First-principles data

According to r2SCAN+U, SrMn(AsO$_4$)$_2$ (C2/m, No. 12) has a shear modulus G of 49.0 GPa, a Young's modulus of 119 GPa, a Poisson ratio of 0.22, a density of 4.43 g cm⁻³, a bulk modulus under hydrostatic loading of 62.2 GPa and an A^U of 0.92.
At the r2SCAN level, Fe4Co3 (I4/mmm) shows a shear modulus G of 110 GPa, a Young's modulus of 279 GPa, a Poisson ratio of 0.27, a density of 8.27 g cm⁻³, a bulk modulus under hydrostatic loading of 198 GPa and an A^U of 0.48.